Within r²SCAN+rVV10, an M-phase (P21/c) Hf₀.₅Zr₀.₅O₂ (011) film with 8 layers of metal ions and vacuum on both sides (alternating Hf/Zr planes, under +1.5% in-plane biaxial strain, no adsorbates) (remark: not checked against measurements) is found to have a CN_eff (cation layer 1 from the higher-E_vac side) of 5.1, a CN_eff (cation layer 2 from the higher-E_vac side) of 6.4, a CN_eff (cation layer 3 from the higher-E_vac side) of 6.7, a CN_eff (cation layer 4 from the higher-E_vac side) of 6.7, a CN_eff (cation layer 5 from the higher-E_vac side) of 6.7 and a CN_eff (cation layer 6 from the higher-E_vac side) of 6.7.

Within r²SCAN+rVV10, a slab model of the cubic HfO₂ (111) surface (Fm-3m, free-standing, 5 cation layers) (in-plane lattice relaxed, with areas as cut, bare, held to its symmetry) (remark: not checked against measurements; keeps its phase only while its symmetry is held) is found to have an effective coordination number (ECoN) of cation layer 1, counted from the surface (average of the two surfaces) of 7.0, an effective coordination number (ECoN) of cation layer 2, counted from the surface (average of the two surfaces) of 8.0 and an effective coordination number (ECoN) of cation layer 3, counted from the surface (average of the two surfaces) of 7.9.